First-principles data

| Formula | Case | Theory | Remark | Result |
|---|---|---|---|---|
| a-InGaZnO (In:Ga:Zn = 1:4:1) | Zn atom (neighbours O at 1.89, 1.92 and 2.11 Å; nearest metal Ga at 3.00 Å; 2.21 Å from the defect) at an O vacancy holding one H (charge 0; as H on metal; the missing O was bonded to 2 Ga and 1 Zn; nearest metals Ga at 1.7 Å, Ga at 2.0 Å, Zn at 2.2 Å, Ga at 3.3 Å and Ga at 3.3 Å) | DFT-r2SCAN | not checked against measurements; a learned potential made the glass; it may ionize in a larger cell; the isotropic part lacks core polarization; this form is never the stable one in HSE06 | isotropic ⁶⁷Zn hyperfine coupling 77.2 MHz; principal ⁶⁷Zn hyperfine value (smallest in size) 71.6 MHz; principal ⁶⁷Zn hyperfine value (middle in size) 76.3 MHz; principal ⁶⁷Zn hyperfine value (largest in size) 83.8 MHz |
| the reaction MoOCl4* → MoOCl3* + Cl* on Mo(110) precovered with 5.3 NH per nm² | 1.12 nm² cell | RPBE//rev-vdW-DF2 | the layer rearranges into a higher form than its reference, and a lower one may exist; a pose with a barely broken bond is lower; an adsorbed state may be short-lived; it may split as it lands; no saddle, as the path falls straight to the products | energy of the proposed path's top above the adsorbed reactant 0.00 eV |
| clean Ru(0001) | reaction Ru(tmm)(CO)3 → Ru(tmm)(CO)3* (between the inhibitors; Ru(tmm)(CO)3 = tricarbonyl(trimethylenemethane)ruthenium) at a full inhibitor layer of trimethylamine (bound by NMe3 → C3H8N* + ½ H2; 3.2 per nm²), less one molecule per cell,, 1.57 nm² supercell | r2SCAN+rVV10 | not checked against measurements; the top may be a constrained point on the way into the layer | transition-state energy (relative to the separated reactants) -0.41 eV; activation barrier (from the adsorbed state) 0.41 eV |
| loss of neutral Mo(OAc) on electron ionization of gaseous Mo(OAc)₂ to leave a rearranged OAc⁺ cation and 2 free electrons | - | PBE0-D3(BJ)//ωB97X-D3(BJ) | not checked against measurements | thermochemical threshold energy at 0 K 13.15 eV |
| the gas-phase reaction BiHCl2 → BiCl2 + H | - | a collision-limit estimate on r2SCAN-D4//PBE0-D3(BJ) | not checked against measurements | log10 of an upper bound on the high-pressure rate constant in s⁻¹ (200 °C) -7.7; log10 of an upper bound on the high-pressure rate constant in s⁻¹ (300 °C) -3.5; log10 of an upper bound on the high-pressure rate constant in s⁻¹ (400 °C) -0.5 |
| the gas-phase reaction SnMe3(nBu) → SnHMe3 + C4H8 | C4H8: 1-butene | r2SCAN-D4//PBE0-D3(BJ) | not checked against measurements | reaction enthalpy at 298 K 99.4 kJ/mol |
| rhombohedral GeTe | Sb at the Te position, dopant-favourable growth limit, (Δμ_Sb, Δμ_Te) = (-0.28, -0.08) eV with respect to the elements | r2SCAN+rVV10 with HSE06 band edges + a hydrogenic model with r2SCAN's band mass | not checked against measurements | formation energy with Fermi level at valence band top (charge 0) 0.88 eV |
| a-InGaZnO₄ (cooling rate 270 K/ps) | Zn atom (with a share of the trapped electrons; neighbours O at 1.91 and 1.93 Å; nearest metal In at 2.61 Å; 1.48 Å from the defect) at an O vacancy holding one H (charge -1; as H on metal; the missing O was bonded to 2 In and 1 Ga; nearest metals Zn at 1.5 Å, In at 1.9 Å, Zn at 2.1 Å, Zn at 2.6 Å and Ga at 3.0 Å) | DFT-r2SCAN | a learned potential made the glass; metals trap two of the electrons, and in HSE06 such forms are almost never as stable as charge +1; includes a lasting rearrangement of the glass | gain of s electrons in the atom's sphere (relative to the same atom without the defect) 0.12 |